Formula; System; Functional; Remark; Result
clean tantalum (110) surface; ordered monolayer of the alkyne C12H5F17 (R-C≡CH → RCC* + ½ H2, R = 1H,1H,2H,2H-perfluorodecyl), molecular coverage 3.26 nm⁻², 1 per periodic cell; BEEF-vdW on rev-vdW-DF2 geometries; "this kind of calculation missed its lab check; such changes were mostly too negative"; change in work function on coating 0.63 eV
bare TiO2(110) in the rutile structure; ordered monolayer of the carboxylic acid C12H24O3 (R-COOH → RCOO* + H*, R = 11-hydroxyundecyl, H* on a surface anion), molecular coverage 5.23 nm⁻², 2 per periodic cell; optB88-vdW on rev-vdW-DF2 geometries; "this kind of calculation missed its lab check; sensitive to the slab's thickness; such changes were mostly too negative; not every molecule is bonded to the surface; protons moved, so the layer isn't quite the equation's product"; change in work function on coating (the step in the vacuum level, with no band bending) -2.51 eV
clean rhodium (111) surface; ordered monolayer of the phosphonic acid C2H7O3P (R-PO(OH)2 → RPO3H* + ½ H2, R = ethyl), molecular coverage 3.22 nm⁻², 1 per periodic cell; optB88-vdW on rev-vdW-DF2 geometries; "this kind of calculation missed its lab check; such changes were mostly too negative; noisy by about 0.05 eV"; change in work function on coating -1.45 eV
clean palladium (111) surface; ordered monolayer of the thiol C10H5F17S (R-SH → RS* + ½ H2, R = 1H,1H,2H,2H-perfluorodecyl), molecular coverage 3.05 nm⁻², 1 per periodic cell; rev-vdW-DF2; "this kind of calculation missed its lab check; r2SCAN+rVV10's magnetism here may be an artefact; such changes were mostly too negative"; change in work function on coating 0.05 eV
bare monoclinic ZrO2(001); ordered monolayer of the amine C18H39N (R-NH2 → RNH2*, R = octadecyl), 3.73 molecules per nm², 1 per cell; optB88-vdW on rev-vdW-DF2 geometries; "this kind of calculation missed its lab check; such changes were mostly too negative; the surface may rebuild to a lower form"; change in work function on coating (the step in the vacuum level, with no band bending) -2.31 eV
unfunctionalized ZrN(100); ordered monolayer of the amine C8H19N (R-NH2 → RNH2*, R = octyl), molecular coverage 3.18 nm⁻², 1 per periodic cell; r2SCAN+rVV10 on rev-vdW-DF2 geometries; "this kind of calculation missed its lab check; such changes were mostly too negative"; change in work function on coating -0.96 eV
unfunctionalized RuAl(110); ordered monolayer of the carboxylic acid C13H10O2 (R-COOH → RCOO* + ½ H2, R = biphenyl-4-yl), molecular coverage 3.19 nm⁻², 2 per periodic cell; BEEF-vdW on rev-vdW-DF2 geometries; "this kind of calculation missed its lab check; r2SCAN+rVV10's magnetism here may be an artefact; such changes were mostly too negative"; change in work function on coating -0.89 eV
bare Au(111); ordered monolayer of the alkyne C14H26 (R-C≡CH → RCC* + ½ H2, R = dodecyl), 3.92 molecules per nm², 2 per cell; r2SCAN+rVV10 on rev-vdW-DF2 geometries; "this kind of calculation missed its lab check; such changes were mostly too negative; without the herringbone reconstruction"; change in work function on coating -1.91 eV
bare Ni(111); ordered monolayer of the thiol C8H18S (R-SH → RS* + ½ H2, R = octyl), 4.81 molecules per nm², 1 per cell; r2SCAN+rVV10 on rev-vdW-DF2 geometries; "this kind of calculation missed its lab check; such changes were mostly too negative"; change in work function on coating -1.89 eV
clean copper (110) surface; ordered monolayer of the phosphonic acid C10H6F17O3P (R-PO(OH)2 → RPO3H* + ½ H2, R = 1H,1H,2H,2H-perfluorodecyl), molecular coverage 2.79 nm⁻², 1 per periodic cell; rev-vdW-DF2; "this kind of calculation missed its lab check; such changes were mostly too negative; a thicker slab binds a little more weakly"; change in work function on coating 0.10 eV
hydroxylated rutile SnO2(110), with 4.7 terminal OH and 4.7 bridging OH per nm²; ordered monolayer of the silanetriol C4H12O3Si (O-H* + R-Si(OH)3 → O-Si(OH)2R* + H2O, R = butyl), 3.11 molecules per nm², 2 per cell; rev-vdW-DF2; "this kind of calculation missed its lab check; sensitive to the slab's thickness; such changes were mostly too negative; the silanes aren't cross-linked; includes a rearrangement of the surface"; change in work function on coating (the step in the vacuum level, with no band bending) -0.05 eV
unfunctionalized AlN(10-10); ordered monolayer of the alcohol C12H26O (R-OH → RO* + H*, R = dodecyl, H* on a surface anion), molecular coverage 3.24 nm⁻², 1 per periodic cell; rev-vdW-DF2; "this kind of calculation missed its lab check; such changes were mostly too negative"; change in work function on coating (the step in the vacuum level, with no band bending) -0.02 eV
unfunctionalized RuO2(110); ordered monolayer of the amine C6H7N (R-NH2 → RNH2*, R = phenyl), molecular coverage 2.55 nm⁻², 1 per periodic cell; BEEF-vdW on rev-vdW-DF2 geometries; "this kind of calculation missed its lab check; r2SCAN+rVV10's magnetism here may be an artefact; such changes were mostly too negative; without spin, though the layer may be magnetic"; change in work function on coating -1.41 eV
unfunctionalized TiN(100); ordered monolayer of the amine C10H6F17N (R-NH2 → RNH2*, R = 1H,1H,2H,2H-perfluorodecyl), molecular coverage 3.74 nm⁻², 2 per periodic cell; r2SCAN+rVV10 on rev-vdW-DF2 geometries; "this kind of calculation missed its lab check; such changes were mostly too negative"; change in work function on coating -0.31 eV
unfunctionalized MgO(100); ordered monolayer of the sulfonic acid C6H6O3S (R-SO3H → RSO3* + H*, R = phenyl, H* on a surface anion), molecular coverage 4.55 nm⁻², 2 per periodic cell; rev-vdW-DF2; "this kind of calculation missed its lab check; such changes were mostly too negative"; change in work function on coating (the step in the vacuum level, with no band bending) 0.12 eV
bare tetragonal SrTiO3(001), SrO-ended; ordered monolayer of the phosphonic acid C6H7O3P (R-PO(OH)2 → RPO3H* + H*, R = phenyl, H* on a surface anion), molecular coverage 3.3 nm⁻², 1 per periodic cell; BEEF-vdW on rev-vdW-DF2 geometries; "this kind of calculation missed its lab check; such changes were mostly too negative; protons moved, so the layer isn't quite the equation's product"; change in work function on coating (the step in the vacuum level, with no band bending) 2.61 eV
pristine (10-10) surface of wurtzite ZnO; ordered monolayer of the amine C6H7N (R-NH2 → RNH2*, R = phenyl), molecular coverage 3.98 nm⁻², 2 per periodic cell; optB88-vdW on rev-vdW-DF2 geometries; "this kind of calculation missed its lab check; such changes were mostly too negative"; change in work function on coating (the step in the vacuum level, with no band bending) -1.93 eV
clean platinum (111) surface; ordered monolayer of the carboxylic acid C3H6O2 (R-COOH → RCOO* + ½ H2, R = ethyl), molecular coverage 5 nm⁻², 1 per periodic cell; rev-vdW-DF2; "this kind of calculation missed its lab check; such changes were mostly too negative"; change in work function on coating -2.17 eV
unfunctionalized TiC(100); ordered monolayer of the thiol C4H10S (R-SH → RS* + ½ H2, R = butyl), molecular coverage 5.36 nm⁻², 1 per periodic cell; optB88-vdW on rev-vdW-DF2 geometries; "this kind of calculation missed its lab check; such changes were mostly too negative; noisy by about 0.05 eV"; change in work function on coating -2.10 eV
bare Al(111); ordered monolayer of the alcohol C8H18O (R-OH → RO* + ½ H2, R = octyl), 3.63 molecules per nm², 1 per cell; rev-vdW-DF2; "this kind of calculation missed its lab check; such changes were mostly too negative; a thicker slab binds a little more weakly"; change in work function on coating -1.41 eV
H-passivated Si(110) surface with one H per top-layer Si; ordered monolayer of the alkyne C8H6 (Si-H* + R-C≡CH → Si-CH=CHR*, R = phenyl), molecular coverage 4.79 nm⁻², 2 per periodic cell; BEEF-vdW on rev-vdW-DF2 geometries; "this kind of calculation missed its lab check; such changes were mostly too negative"; change in work function on coating (the step in the vacuum level, with no band bending) -0.96 eV
pristine m-HfO2(001); ordered monolayer of the phosphonic acid C6H6F9O3P (R-PO(OH)2 → RPO3H* + H*, R = 1H,1H,2H,2H-perfluorohexyl, H* on a surface anion), molecular coverage 2.53 nm⁻², 2 per periodic cell; rev-vdW-DF2; "this kind of calculation missed its lab check; such changes were mostly too negative; the surface may rebuild to a lower form; protons moved, so the layer isn't quite the equation's product; includes a rearrangement of the surface"; change in work function on coating (the step in the vacuum level, with no band bending) -1.11 eV
bare (1-102)-oriented α-Al2O3 substrate; ordered monolayer of the amine C10H6F17N (R-NH2 → RNH2*, R = 1H,1H,2H,2H-perfluorodecyl), molecular coverage 2.74 nm⁻², 2 per periodic cell; BEEF-vdW on rev-vdW-DF2 geometries; "this kind of calculation missed its lab check; such changes were mostly too negative"; change in work function on coating (the step in the vacuum level, with no band bending) -1.39 eV
clean titanium (0001) surface; ordered monolayer of the thiol C4H10S (R-SH → RS* + ½ H2, R = butyl), molecular coverage 4.49 nm⁻², 1 per periodic cell; BEEF-vdW on rev-vdW-DF2 geometries; "this kind of calculation missed its lab check; r2SCAN+rVV10's magnetism here may be an artefact; such changes were mostly too negative; without spin, though the layer may be magnetic"; change in work function on coating -1.83 eV
bare NiAl(110); ordered monolayer of the thiol C8H18S (R-SH → RS* + ½ H2, R = octyl), 3.46 molecules per nm², 2 per cell; optB88-vdW on rev-vdW-DF2 geometries; "this kind of calculation missed its lab check; such changes were mostly too negative; noisy by about 0.05 eV"; change in work function on coating -1.06 eV
unfunctionalized GaN(10-10); ordered monolayer of the amine C18H39N (R-NH2 → RNH2*, R = octadecyl), molecular coverage 4.06 nm⁻², 2 per periodic cell; rev-vdW-DF2; "this kind of calculation missed its lab check; such changes were mostly too negative; protons moved, so the layer isn't quite the equation's product"; change in work function on coating (the step in the vacuum level, with no band bending) -1.68 eV
bare GeO2(110) in the rutile structure; ordered monolayer of the amine C8H19N (R-NH2 → RNH2*, R = octyl), molecular coverage 3.74 nm⁻², 2 per periodic cell; BEEF-vdW on rev-vdW-DF2 geometries; "this kind of calculation missed its lab check; sensitive to the slab's thickness; such changes were mostly too negative"; change in work function on coating (the step in the vacuum level, with no band bending) -3.24 eV
clean silver (111) surface; ordered monolayer of the amine C8H19N (R-NH2 → RNH2*, R = octyl), molecular coverage 5.56 nm⁻², 2 per periodic cell; rev-vdW-DF2; "this kind of calculation missed its lab check; such changes were mostly too negative; not every molecule is bonded to the surface"; change in work function on coating -1.79 eV
clean iridium (111) surface; ordered monolayer of the alcohol C12H26O (R-OH → RO* + ½ H2, R = dodecyl), molecular coverage 5.24 nm⁻², 1 per periodic cell; BEEF-vdW on rev-vdW-DF2 geometries; "this kind of calculation missed its lab check; such changes were mostly too negative"; change in work function on coating -1.04 eV
bare hexagonal La2O3(0001); ordered monolayer of the carboxylic acid C11H5F17O2 (R-COOH → RCOO* + H*, R = 1H,1H,2H,2H-perfluorodecyl, H* on a surface anion), molecular coverage 3.74 nm⁻², 2 per periodic cell; r2SCAN+rVV10 on rev-vdW-DF2 geometries; "this kind of calculation missed its lab check; such changes were mostly too negative; includes a rearrangement of the surface"; change in work function on coating (the step in the vacuum level, with no band bending) 1.50 eV
clean ruthenium (0001) surface; ordered monolayer of the sulfonic acid C10H5F17O3S (R-SO3H → RSO3* + ½ H2, R = 1H,1H,2H,2H-perfluorodecyl), molecular coverage 2.65 nm⁻², 1 per periodic cell; optB88-vdW on rev-vdW-DF2 geometries; "this kind of calculation missed its lab check; such changes were mostly too negative; noisy by about 0.05 eV"; change in work function on coating -0.75 eV